First-principles data

When TiO(SeO3) (P-1) is calculated with r2SCAN, the average volume per atom is 13.4 Å³/atom.
When LiBaCoH6 (R3m) is calculated with r2SCAN, the formation energy from the elements is -0.44 eV/atom.
When Li2BaGe2 (I4/mmm) is calculated with anisotropic Eliashberg theory in PBEsol, the superconducting transition temperature from anisotropic Eliashberg theory is 1.6 K.
We ran HSE06 on disodium trithiocarbonate (C2/c) and found that its calculated direct band gap is 2.57 eV.
When Tl2CaO2 (P-3m1) is calculated with r2SCAN, the net magnetization is 0.00 μB/atom.
We ran HSE06 on TiTaO4I (Pmm2) and found that its calculated bandgap is 0.90 eV.
When KClF2 (R-3m) is calculated with HSE06, the calculated bandgap is 5.57 eV.
We ran r2SCAN+rVV10 on SrTh2N2F4 (I4/mmm) and found that its density ρ is 7.62 g/cm^3, its E_compound − E_competing phases is 8 meV/atom and its cohesive energy per atom is 6.65 eV/atom.
We ran the learned potential PET-MAD, at its own relaxed structure and not DFT's on Li7Sr2Sn (R3m) and found that its equilibrium volume predicted by a machine-learned interatomic potential is 27.34 Å³/atom, its formation energy ΔEf with structures relaxed and evaluated by a machine-learned interatomic potential is -0.158 eV/atom and its ΔE_MLIP vs. competing phases (all phases MLIP-relaxed) is 72 meV/atom.
We ran r2SCAN on Zn3(BO3)2 (C2/c) and found that its calculated direct band gap is 3.61 eV.
We ran r2SCAN on Co3SiP5 (Pmn2_1) (no spin) and found that its formation energy from the elements is -0.42 eV/atom.
When RbAgHg3O4 (Cmme) (temperature: 300) is calculated with Boltzmann equation in PET-MAD, on a structure that the potential relaxed and DFT didn't, the mean lattice thermal conductivity κL at 300 K (BTE, machine learning potential) is 0.58 W/mK, the highest principal lattice thermal conductivity at 300 K from the Peierls–Boltzmann equation with a machine-learned force field is 0.65 W/mK, the lowest directional lattice thermal conductivity at 300 K from the Boltzmann transport equation with a machine-learning interatomic potential is 0.45 W/mK, the κph anisotropy ratio (max/min, 300 K, MLFF + BTE) is 1.46, the average lattice thermal conductivity without isotope scattering at 300 K from the Boltzmann transport equation with a machine-learned interatomic potential is 0.58 W/mK and the average phonon linewidth-to-frequency ratio at 300 K from the Boltzmann transport equation with a machine-learned interatomic potential is 6.4 %.
We ran strained cells' levels (r2SCAN, without spin-orbit coupling) on wadeite-type potassium tetrasilicate (temperature: 300, bands: hse06, carriers: holes, doping: 19) and found that its valence-band deformation potential is 1.7 eV.
When SrCdO2 (R-3m) is calculated with r2SCAN, the ε∞ (r2SCAN) is 4.34.
We ran r2SCAN on LiScSi (P4/nmm) and found that its density ρ is 2.51 g/cm^3, its E_compound − E_competing phases is 50 meV/atom, its cohesive energy per atom is 3.98 eV/atom and its Fermi-level density of states is 0.31 per eV per atom.
We ran r2SCAN, from the Fermi surface on ZrCuGa2 (P4/mmm) and found that its ⟨ωp⟩ is 5.04 eV.
When HgPtSeS (P2_1) is calculated with r2SCAN+rVV10, the average volume per atom is 21.7 Å³/atom.
We ran r2SCAN on antiperovskite Sc3AlC and found that its quasi-static Q_LSPR (−ε1/ε2) at 633 nm is 0.00, its R(633 nm) is 40 %, its T_vis (daylight, 10 nm thick film) is 25 %, its reflectance difference between polarizations at 633 nm is 0 points, its average interband ε2 from 800 to 2500 nm is 18.7 and its spectrally averaged (700–1350 nm) volume-normalised absorption of a small nanosphere in water is 5.1 μm² per μm³.
We ran r2SCAN on ordered Na0.5Li0.5I (I-42d) and found that its density ρ is 3.08 g/cm^3, its E_compound − E_competing phases is 45 meV/atom and its cohesive energy per atom is 2.68 eV/atom.
We ran vdW-DF3-opt2 on MoSeS (P3m1) and found that its net magnetization is 0.00 μB/atom.
We ran HSE06 on Cs2RbBiF6 (P2_1/c) and found that its calculated direct band gap is 6.44 eV and its bandgap calculated with spin–orbit coupling (SOC) is 5.44 eV.
We ran HSE06+D3 on Lu2CBr2 (P-3m1) and found that its calculated bandgap is 1.54 eV.
When Ba2PoO4 (I4/mmm) is calculated with r2SCAN, the calculated EP at the smallest direct gap is 2.88 eV.
We ran r2SCAN on CaIrCuH6 (R3m) and found that its average volume per atom is 9.9 Å³/atom.